1. the fourth intermediate in the aqueous cleavage of the Si-O bond of SiF3-OAl(OH)3⁻ (a cluster model of a silicate of Al) by HF, 3 further explicit waters, etchant at 1 mol/L, associative path; at this point: adduct: ωB97M-V/SMD//B3LYP-D4 Wiberg bond index (WBI) for the Si-O bond to the departing group 0.39, IAO partial charge of the central Si 1.98 e, IAO charge q(O) of the leaving atom -0.86 e
2. one Sr atom on free-standing monolayer 1H-MoS2 with Nb in place of one Mo, where it lands: r2SCAN+rVV10 Bader charge of Sr 1.58 e, shortest Sr-S distance 2.77 angstrom, shortest Sr-Nb distance 3.56 angstrom
3. pristine (-111) facet of m-HfO2, Cl atom (bonded to Cl, and to Hf of the surface) of intact adsorbed Cl2, surface concentration Γ = 0.76 nm⁻²: HSE06 ΔSCF on r2SCAN+rVV10 geometries (remark: its lab check passed, but had no case like this; at best metastable, as a reacted form is lower; less sure, as electrons probably drifted into a level that the hole pulls down) Cl 2p3/2 core ionization energy (relative to the vacuum level of the surface with no adsorbate, calibrated using one experimental peak) 206.71 eV
4. amorphous oxide with a metal composition of In:Ga:Zn = 10:1:1, In atom (bonded to 5 O at 2.02 to 2.17 Å), no defects, quench #5: r2SCAN with semicore states (remark: such values missed their lab check, which had only other elements; a learned potential made the glass) C_Q(¹¹⁵In) -261 MHz
5. CH3O* on Al/Cu-terminated η2-CuAl(001), Miller indices in the b < c < a setting: rev-vdW-DF2 Bader charge on the adsorbate (net) -0.93 e, adsorption-induced work function change at a coverage of one adsorbate per 1.23 nm² -0.29 eV, harmonic ν_max of the adsorbate 3008 1/cm
6. O vacancy near the interface of amorphous Al2O3 on monolayer MoS2, in a-Al2O3, 6.3 Å from interface 2, site bonded to 3 Al, EF at the monolayer MoS2 VBM, referenced to molecular O2: HSE06+D3(BJ) (remark: one site in one model; includes a wider rearrangement of the stack; not converged with the cell's size; a lower structure may be missing; not checked against measurements) formation energy, charge state +2 -1.09 eV
7. MoSi2, step running along the [1-10] direction on the (110) facet, C11b structure, unreconstructed single-layer step on the vicinal (3 3 -2) surface, 11.7 Å terraces, third-lowest-energy edge termination (PBEsol, midway chemical potentials), least-coordinated atom Mo with 5 neighbours, 1 Si atom per period short of bulk plus terraces: r2SCAN+rVV10 on rescaled PBEsol geometries (remark: run without spin, though a magnetic state lies lower; such dipoles came out smaller than the few measured ones) electric dipole moment of one repeat length of step (positive for work function change ΔΦ < 0) 0.521 D
8. α-Al2O3 (R-3c), La_Al–Zr_Al complex, charge 0, spin 1/2, about C3 symmetry, nucleus: O with 3 Al at 1.81 to 1.94 Å and 1 La at 2.15 Å, 4.06 Å from the atom with the most spin, mean of 3 alike: PBEsol on HSE06 geometries ¹⁷O isotropic hyperfine coupling constant -2.37 MHz, anisotropic ¹⁷O hyperfine coupling constant b (A∥ = a + 2b) -0.62 MHz, CQ(¹⁷O) 3.72 MHz, net spin within the atom's Voronoi cell 0.004 electrons
9. Ti (P6_3/mmc), Rh_i: DFT (r2SCAN) μ(Rh) 0 μ_B, Ω_rel 15.4 Å^3, minimum Rh-Ti distance 2.31 angstrom
10. Ir(acac)3/H2 thermal ALD process for Ir on Ir(211), doses: 10 Pa for 2 s then 100 Pa for 10 s, with 5 s purges, acac: acetylacetonate: a mean-field microkinetic model on rev-vdW-DF2 (worse than guessing on published processes) (remark: this model missed its lab check; every site acts as a step edge in the model; the model has no sink for the precursor's carbon, so any that stays limits growth; no sign that the precursor is stable; the precursor may go on decomposing, so the real window may end far lower; the film may be impure) highest temperature of the ALD window, scanned from 50 to 400 °C 400 °C
11. amorphous oxide with a metal composition of In:Ga:Zn = 5:1:3, In atom (bonded to 5 O and 1 H; to 6 O without the defect; 1.93 Å from the defect) at interstitial H (charge -1; as H on metal; nearest metals In at 1.8 Å, In at 1.9 Å, Zn at 2.8 Å, Ga at 2.9 Å and Zn at 3.2 Å): HSE06 on r2SCAN geometries (remark: such values missed their lab check, which had only other elements; a learned potential made the glass; usually not the lowest form at this charge) C_Q(¹¹⁵In) 176 MHz
12. cubic Y2O3 (Ia-3), Al on Y's site next to interstitial O, charge +1, spin 1/2, on the Y site with 6 O at a mean 2.28 Å, about C1 symmetry, nucleus: Y with 7 O at 2.23 to 2.51 Å, 2.25 Å from the atom with the most spin: r2SCAN on HSE06 geometries (remark: this charge is never the stable one; the isotropic part lacks core polarization) ⁸⁹Y isotropic hyperfine coupling constant 5.49 MHz, ⁸⁹Y uniaxial hyperfine constant (A∥ − a_iso)/2 0.30 MHz
13. 4H-SiC (P63mc), vanadium (V, which isn't a vacancy) on Si's site next to interstitial H, 4H polytype, charge +1, spin 1/2, on the quasi-cubic site of Si, about C1 symmetry, nucleus: C with 3 Si at 1.87 to 1.88 Å and 1 V at 1.92 Å, 1.92 Å from the atom with the most spin: r2SCAN on HSE06 geometries (remark: in a test radical the isotropic part was over 25% off the all-electron value) ¹³C Fermi contact term a -12.8 MHz, ¹³C anisotropic hyperfine parameter b (A∥ = a + 2b) 2.16 MHz
14. Ag(111) with adsorbed O3 and no other surface species or termination layer, non-dissociative adsorption, θ = 0.87 nm⁻²: vdW-DF2 (remark: the same calculation in r2SCAN+rVV10 missed its lab check) adsorption energy, negative when adsorption is favourable -1.83 eV
15. MgSiO3 with an amorphous structure, reaction Mg-O + H2 → Mg-H + H-O of one molecule with one Mg-O bond, minimum from a search over such bonds: rev-vdW-DF2 on r2SCAN+rVV10 geometries (remark: barely checked against measurements; a learned potential made the glass; probably about 0.2 eV too low, to judge by coupled cluster on molecules; the search is unsure in glasses with a metal; includes a lasting rearrangement of the glass; a higher saddle may lie on the way) E(TS) − E(free molecule) − E(empty glass) 1.31 eV
16. removal of one neutral CO fragment from the free LaCl3(CO)⁻ ion to leave LaCl3⁻: ωB97M-V//ωB97X-D3(BJ) (remark: not checked against measurements) ΔE_diss(0 K) 0.86 eV
17. Ti2N (P4_2/mnm), one P atom captured by the N monovacancy, phosphorus with 6 Ti in its first coordination shell: PBEsol on rescaled r2SCAN geometries (remark: not checked against measurements; the lowest interstitial has a host atom off its site, which may take a high barrier to reach; in the undisturbed crystal it would dissolve less, bind to vacancies more strongly and perhaps move faster) interstitial P–vacancy binding energy without zero-point correction (positive = attractive) 2.02 eV, Eb(P–vacancy) for interstitial P (positive = bound, incl. r²SCAN ZPE) 2.02 eV
18. Rh(111) (clean surface), Cl atom (bonded to 3 Rh of the surface; one of 2 alike) of reacted MoOCl4 (split into Cl2MoO (on Rh) and 2 × Cl (on Rh)), surface concentration Γ = 1.01 nm⁻²: RPBE ΔSCF on r2SCAN+rVV10 geometries (remark: not checked against measurements; other products may be lower) Cl 2p3/2 binding energy shift relative to Cl bonded to Mo in gas-phase MoOCl4 (work function of the adsorbate-free surface added) -2.06 eV
19. Li and Hf co-doped wurtzite GaN (12.5% and 25% of cation sites, respectively), stress-free, single Ga30Hf12Li6N48 special quasirandom structure, lowest-barrier path found without constraints for polarization reversal in 48 formula units: r2SCAN+rVV10 (remark: not checked against measurements) ΔEsw (switching barrier) 68.1 meV per formula unit
20. Mo-O bond breaking by acid hydrolysis (H3O⁺, aqueous) in the MoO2(OH)-OMoO2OH cluster model of MoO3, hydrolytic pathway, 1 M etchant, 2 added explicit waters: r2SCAN-D4/SMD//B3LYP-D4 (remark: this method missed its lab check; the change with temperature is unreliable; the metal has fewer neighbors than in many solids, so may react far more easily than its film; the metal may hold too few waters; ωB97M-V's barriers on metals are below measured ones; forms with a further bridge, which can be much lower, were left out) common logarithm of the transition-state theory (TST) rate per bond per second in 1 molar etchant at 80 °C 4.7, common logarithm of the transition-state theory (TST) rate per bond per second in 1 molar etchant at 160 °C 4.5
21. interstitial hydrogen in amorphous indium gallium zinc oxide (In:Ga:Zn = 2:2:1), site mean: HSE06 + transition-state theory with r2SCAN prefactors (remark: a learned potential made the glass; not checked against measurements; leaves out hops that are too fast for the theory, which lowers the mean) common logarithm of the proton jump frequency in s⁻¹ from one O to another over the lowest barrier, charge state +1, at 250 °C 7.2, common logarithm of the proton jump frequency in s⁻¹ from one O to another over the lowest barrier, charge state +1, at 400 °C 8.5
22. gas-phase dissociative ionization e⁻ + BMe2(Me-amd) → BMe(Me-amd) + CH3⁺ + 2 e⁻, Me-amd: N,N'-dimethylacetamidinato: B2GP-PLYP-D3(BJ)//ωB97X-D3(BJ) (remark: not checked against measurements) thermochemical threshold at 0 K 13.15 eV
23. an Al vacancy near the interface of SiO2 on the polar faces of Al0.25Ga0.75N, 0.6 Å into the Al0.25Ga0.75N from interface 1, the metal face, (0001), of Al0.25Ga0.75N against SiO2, at a site bonded to 3 N + 1 O: HISS (remark: one site in one model; a metastable level in HSE06; a broken-symmetry spin state; the same calculation in HSE06 missed its lab check) Et − Ev (0/-1), Al0.25Ga0.75N 1.83 eV
24. NbSi2 (P6_222), freestanding 0.97-nm-diameter nanowire oriented along the [10-10] direction, modeled as a periodic Nb14Si28 cell of 42 atoms: DFT (r2SCAN) (remark: not checked against measurements) energy per atom relative to the bulk crystal at 0 K 0.767 eV/atom, excess energy normalized by the nominal surface area at 0 K 2.03 J/m²
25. Mo3Al (Pm-3n), Cr3Si structure, sheared on the (001) plane in the [010] direction, all other stresses zero: DFT (PBEsol) (remark: the same calculation in r2SCAN missed its lab check) ideal shear strength (ISS) taken as the first peak in true stress 23.8 GPa
26. amorphous oxide with a metal composition of In:Ga:Zn = 5:1:6, O atom (of a hydroxyl; neighbours In at 2.09 Å (which has 6 O), Zn at 2.12 Å (4 O), In at 2.34 Å (5 O); H at 0.975 Å; 0.98 Å from the defect) at interstitial H (charge -1; as a hydroxyl; nearest metals Zn at 2.4 Å, In at 2.4 Å, Zn at 2.4 Å, In at 2.5 Å and Zn at 2.9 Å): LAK ΔSCF on r2SCAN geometries (remark: a learned potential made the glass; the structure isn't a minimum in HSE06; it may ionize in a larger cell; metals trap two of the electrons, and in HSE06 such forms are almost never as stable as charge +1; without the cell's charged background, about 0.2 eV higher per unit of positive charge) oxygen 1s core-level binding energy minus its mean value in the film without defects 1.50 eV
27. GaN(0001), with three Cl for every four top Ga atoms, ligand transfer Cl* + Hhfac → hfac* + HCl, which hands hfac to a top Ga atom (originally bonded to 3 N and 2 Cl), 1.05 nm² cell: rev-vdW-DF2//r2SCAN+rVV10 (remark: not checked against measurements; includes a rearrangement after desorption; other bonds change too; the polar slab has an unscreened field) product desorption energy -0.16 eV
28. amorphous In3GaZn2O8 capped with amorphous Al2O3, O atom (bonded to 3 Al at 1.77 to 1.94 Å; 2.4 Å from the defect's centre; 4.5 Å into the amorphous Al2O3 from the interface) at an O vacancy (charge +2; 3.3 Å into the amorphous Al2O3 from the interface) in a stack: hybrid DFT (HSE06) (remark: one small model of the interface; includes a wider rearrangement of the stack) ground-state IAO charge of O -0.89 e
29. chd adsorbed on Ru(0001) precovered with 3.1 Me-amd per nm², 1.59 nm² cell, Me-amd: N,N'-dimethylacetamidinate, chd: 1,3-cyclohexadiene: optB88-vdW//rev-vdW-DF2 (remark: the same calculation in rev-vdW-DF2 missed its lab check on clean surfaces) surface binding energy of the adsorbate, Eb (negative if bound) -0.59 eV
30. bilayer of GaSe-type GaInS2 (S-Ga-In-S from the bottom) on HfSe2 in AbC AccA stacking, site letters run upward, cations lowercase and anions uppercase, layers constrained to equal in-plane lattice constants: rev-vdW-DF2 with spin-orbit coupling (remark: not checked against measurements) VBM at Γ relative to the vacuum level above -5.808 eV, VBM weight on layer 1 from the bottom 100 %, VBM weight on layer 2 from the bottom 0.00 %, E_CBM at M w.r.t. the vacuum above the top surface -5.509 eV, projected weight of the lowest-energy conduction band state on layer 1 from the bottom 99 %, projected weight of the lowest-energy conduction band state on layer 2 from the bottom 1 %
31. Co(0001) (clean surface), surface Co atom (bonded to H and 9 Co; level with the adsorbate-free surface's top heavy atom; one of 2 alike) beside the adsorbed product of the step B2H6 → H* + B2H5* (B2H6 dissociates at its B-H bond), surface concentration Γ = 1.19 nm⁻²: RPBE ΔSCF on r2SCAN+rVV10 geometries (remark: its lab check passed, but had no case like this; its calibration, in a metal, may not carry over; the product may have lower forms; about the mean of a spin-split line) Co 2p3/2 core-level binding energy (CLBE, Fermi-level reference, aligned to one measured peak) 778.16 eV
32. amorphous Ga-Zn mixed oxide with a molar Ga-to-Zn ratio of 2:1, O atom (bonded to 3 Ga; 2.88 Å from the defect) at an O vacancy holding two H (charge 0; as two H on metals; the missing O was bonded to 2 Ga and 1 Zn; nearest metals Ga at 1.7 Å, Zn at 1.8 Å, Ga at 2.1 Å, Ga at 3.0 Å and Ga at 3.3 Å): DFT (r2SCAN) (remark: not checked against measurements; a learned potential made the glass; with the core hole its sign may differ) initial-state O 1s core-level shift (CLS) from the mean O binding energy in the defect-free film 0.04 eV, initial-state chemical shift of the O 1s XPS binding energy from the same atom's defect-free value -0.02 eV